crystal; symmetry; case; method; remark; result
Ga4NAs3; Cm; +0.75% shear strain between [010] and [100]; GFN1-xTB (tight binding); -; "strain energy Es 0.093 meV/atom; shear stress τ 0.192 GPa"
La2Si2O7; C2/m, monoclinic; at 10 GPa; DFT (r2SCAN); -; calculated energy band gap 5.2 eV
C2H8ZnN2O4Te2; P21/c; at 8 GPa; r2SCAN+rVV10; doubtful; electron band mass 0.89 m_0
ZnCdMgSe3; P63mc, hexagonal; -; evGW0@r2SCAN; -; "calculated Eg (direct) 2.447 eV; median of the energy distribution of optical transitions 6.923 eV"
NbGaCa2O6; I4/m, tetragonal; -; DFT (r2SCAN); doubtful; electron band mass 2.19 m_0
PdV5; P4/mmm, tetragonal; +1.6% biaxial strain in the (001) plane; DFT (r2SCAN); -; volume 14 Å³ per atom
HfAl2ZnN4; Pm, monoclinic; -; LAK; -; calculated Eg (direct) 3.257 eV
NbSrF6; Fm-3m, cubic; -; PET-MAD-S 1.6 (machine-learned potential); -; E_form -3.6 eV/atom